Co3ScZr2 in P4/mmm by r²SCAN -> Sc 3d PDOS at EF (states/eV/Sc atom) 0.33, Zr 4d PDOS at EF (states/eV/Zr atom) 0.50, Co 3d PDOS at EF (states/eV/Co atom) 0.17
CrNbO6Ti in P42nm by r2SCAN+U shifted to the HSE06 gap -> photon energy at which the direct absorption coefficient reaches 1 μm⁻¹ 3.55 eV, calculated energy difference ΔE (absorption onset minus band gap) 0.20 eV, photon energy at which the direct absorption coefficient reaches 10 μm⁻¹ 3.80 eV, direct contribution to the absorption coefficient at 589 nm 0.00 per μm, ideal solar cell efficiency for a 0.5 μm thick absorber with direct absorption only 1.1 %
RbBa2PuI8 in P2/m by r2SCAN+U -> total magnetic moment per atom 0.42 Bohr magnetons per atom
HgInSr3 in Cmcm by r²SCAN -> σ_abs/V for a small spherical nanoparticle in water at λ = 400–700 nm 42 μm²/μm³, σ_abs/V for a small spherical nanoparticle in water at λ = 700–1350 nm 6.3 μm²/μm³